Computed values

WBr5 + SiH2Cl2 → W(SiHCl2)Br4 + HBr (silylation, gas phase) by PBE0-D3(BJ)//ωB97X-D3(BJ) (remark: not checked against measurements; strong spin-orbit coupling is left out; an atom bridges the metal and another atom in the product) → H(products) − H(reactants) at 298 K 56.4 kJ mol⁻¹
gas-phase reaction SiH(CH3)2(NH2) + NH3 → SiH(CH3)(NH2)2 + CH4 by ωB97M-V//ωB97X-D3(BJ) → H(products) − H(reactants) at 298 K -66.1 kJ mol⁻¹, Gibbs free energy of the products relative to the reactants at 100 °C and 1 bar -64.4 kJ mol⁻¹, Gibbs free energy of the products relative to the reactants at 200 °C and 1 bar -64.1 kJ mol⁻¹, Gibbs free energy of the products relative to the reactants at 300 °C and 1 bar -63.7 kJ mol⁻¹, Gibbs free energy of the products relative to the reactants at 400 °C and 1 bar -63.4 kJ mol⁻¹
gas-phase formation of NiH2 and AlH2Cl from NiHCl and AlH3 via ligand exchange by r2SCAN-D4//ωB97X-D3(BJ) (remark: not checked against measurements; a ground state's spin is unsure) → H(products) − H(reactants) at 298 K -18.5 kJ mol⁻¹
gas-phase formation of MoH3Cl and SiH3Cl from MoH2Cl2 and SiH4 via ligand exchange by PBE0-D3(BJ)//ωB97X-D3(BJ) (remark: not checked against measurements) → H(products) − H(reactants) at 298 K 65.8 kJ mol⁻¹